- CrFePd2P2 (space group P-62m), on the lattice of CrFeNi2P2: PBE average nearest-neighbor distance 2.242 Å, Pd-site bond length averaged over the 12 nearest neighbours 2.520 Å
- Ge3Si (space group P3m1), -1.5% uniaxial strain along [0001], other dimensions held: PBEsol average nearest-neighbor distance 2.400 Å, min. Si–1NN distance 2.387 Å, maximum first-shell Si–neighbour separation r_max 2.402 Å
- ordered RuGe0.25Si0.75 (space group R3), at the lattice parameters of Fe4GeSi3: PBEsol average nearest-neighbor distance 2.316 Å, Ru-site bond length averaged over the 13 nearest neighbours 2.556 Å
- Mn2PI (space group Cm), uniaxially strained by -3% along [100], zero transverse strain: PBE average nearest-neighbor distance 2.543 Å, min. I–1NN distance 3.002 Å, maximum first-shell I–neighbour separation r_max 3.146 Å
- ordered Sn0.5Ge0.5Sb2Te4 (space group C2/m), biaxially strained by +2% in the (100) plane, cell otherwise fixed: rev-vdW-DF2 average nearest-neighbor distance 3.055 Å, min. Sb–1NN distance 3.026 Å, maximum first-shell Sb–neighbour separation r_max 3.289 Å
- γ-WO3, uniaxially strained by +1.6% along [001], zero transverse strain: PBE (remark: doubtful: a control may not isolate what it is meant to, or may not be quite as described) average nearest-neighbor distance 1.819 Å, min. O–1NN distance 1.776 Å, maximum first-shell O–neighbour separation r_max 1.918 Å
- dolomite-type BaB2SnO6, at the lattice parameters of BaB2TiO6: PBEsol average nearest-neighbor distance 1.563 Å, Sn-site bond length averaged over the 6 nearest neighbours 2.024 Å
- hexagonal BN, biaxially strained by +1.5% in the (0001) plane, cell otherwise fixed: rev-vdW-DF2 average nearest-neighbor distance 1.471 Å, min. B–1NN distance 1.471 Å, maximum first-shell B–neighbour separation r_max 1.471 Å
- Co2Mn2ZrCa (space group Imm2), biaxially strained by +2% in the (001) plane, cell otherwise fixed: PBEsol average nearest-neighbor distance 2.593 Å, min. Zr–1NN distance 2.814 Å, maximum first-shell Zr–neighbour separation r_max 3.123 Å
- SnHfSe4 (space group P4/mmm), at the lattice parameters of HfVSe4: PBE average nearest-neighbor distance 2.740 Å, Sn-site bond length averaged over the 8 nearest neighbours 2.832 Å
- Ba3Y2O5F2 (space group I4/mmm), on the lattice of Ba3In2O5F2: PBEsol average nearest-neighbor distance 2.335 Å, Y-site bond length averaged over the 5 nearest neighbours 2.125 Å
- YAlGaN3 (space group P3m1), on the lattice of YScGaN3: LDA average nearest-neighbor distance 2.203 Å, Al-site bond length averaged over the 6 nearest neighbours 2.175 Å
- ZnCl2, sheet, +2% biaxial strain in its plane: PBE average nearest-neighbor distance 2.508 Å, height difference Δz between the highest and lowest atoms 2.687 Å, min. Zn–1NN distance 2.508 Å, maximum first-shell Zn–neighbour separation r_max 2.508 Å
- PtTaS4 (space group P2/m), at the lattice parameters of TaPtSe4: PBE+D3(BJ) average nearest-neighbor distance 2.451 Å, S-site bond length averaged over the 3 nearest neighbours 2.471 Å
- ordered AlSe0.5S0.5, sheet: PBEsol (remark: doubtful) average nearest-neighbor distance 2.383 Å
- WSSe (space group P-3m1), +4.5% shear strain between [1-100] and [11-20]: PBE+D3(BJ) average nearest-neighbor distance 2.436 Å, min. W–1NN distance 2.397 Å, maximum first-shell W–neighbour separation r_max 2.548 Å
- WTa3C4 (space group C2/c), uniaxially strained by +1.6% along [100], zero transverse strain: LDA average nearest-neighbor distance 2.189 Å, min. Ta–1NN distance 2.188 Å, maximum first-shell Ta–neighbour separation r_max 2.241 Å
- tetragonal PdBi2, biaxially strained by +2.4% in the (001) plane, cell otherwise fixed: PBE+D3(BJ) average nearest-neighbor distance 2.997 Å, min. Pd–1NN distance 2.997 Å, maximum first-shell Pd–neighbour separation r_max 2.997 Å
- ordered BiI0.5Br0.5 (space group Cm), +3% shear, axes [100] and [010]: PBE+D3(BJ) average nearest-neighbor distance 3.006 Å, min. Bi–1NN distance 2.936 Å, maximum first-shell Bi–neighbour separation r_max 3.123 Å
- Al3NiPtMo (space group Amm2), uniaxially strained by +2.4% along [100], zero transverse strain: r²SCAN average nearest-neighbor distance 2.626 Å, min. Mo–1NN distance 2.645 Å, maximum first-shell Mo–neighbour separation r_max 2.965 Å
- GeSi9 (space group I-4), on the lattice of SnSi9: PBE average nearest-neighbor distance 2.408 Å, Ge-site bond length averaged over the 4 nearest neighbours 2.457 Å
- RuHfSr2O6 (space group P4/mcc), biaxially strained by +2.4% in the (001) plane, cell otherwise fixed: PBE average nearest-neighbor distance 2.177 Å, min. Ru–1NN distance 2.040 Å, maximum first-shell Ru–neighbour separation r_max 2.047 Å
- ordered VMoGe1.5Si2.5 (space group Amm2), at the lattice parameters of Nb2Mo2Ge3Si5: r²SCAN average nearest-neighbor distance 2.632 Å, V-site bond length averaged over the 10 nearest neighbours 2.679 Å
- Sn4S5Te2Se, sheet, -0.5% biaxial strain in its plane: PBE average nearest-neighbor distance 2.664 Å, height difference Δz between the highest and lowest atoms 3.592 Å, min. S–1NN distance 2.584 Å, maximum first-shell S–neighbour separation r_max 2.641 Å
- PtCs2I6 (space group Fm-3m), at the lattice parameters of Rb2PtI6: r²SCAN average nearest-neighbor distance 2.991 Å, Cs-site bond length averaged over the 12 nearest neighbours 4.025 Å
- B1 ScN: PBEsol (remark: doubtful) average nearest-neighbor distance 2.232 Å, Sc-site bond length averaged over the 6 nearest neighbours 2.232 Å
- V2Zr2HfN5 (space group R-3m), biaxially strained by +4.5% in the (11-20) plane, cell otherwise fixed: PBEsol average nearest-neighbor distance 2.203 Å, min. V–1NN distance 2.123 Å, maximum first-shell V–neighbour separation r_max 2.325 Å
- AlB3N4 (space group P-43m), uniaxially strained by +4.5% along [111], zero transverse strain: PBE average nearest-neighbor distance 1.647 Å, min. Al–1NN distance 1.802 Å, maximum first-shell Al–neighbour separation r_max 1.832 Å
- super-Cmcm InSb, uniaxially strained by +1.6% along [001], zero transverse strain: PBEsol average nearest-neighbor distance 2.991 Å, min. Sb–1NN distance 2.944 Å, maximum first-shell Sb–neighbour separation r_max 3.733 Å
- ordered Ge2.5Si0.5N4 (space group Pm), +3.6% shear, axes [010] and [001]: PBE average nearest-neighbor distance 1.818 Å, min. Si–1NN distance 1.748 Å, maximum first-shell Si–neighbour separation r_max 1.799 Å
- PbSn2Ca (space group P4/mmm), at the lattice parameters of LaSn2Pb: PBE average nearest-neighbor distance 3.444 Å, Ca-site bond length averaged over the 12 nearest neighbours 3.445 Å
- ordered SnS1.5Se0.5 (space group P3m1), biaxially strained by +1.5% in the (0001) plane, cell otherwise fixed: PBE+D3(BJ) average nearest-neighbor distance 2.631 Å, min. Se–1NN distance 2.707 Å, maximum first-shell Se–neighbour separation r_max 2.710 Å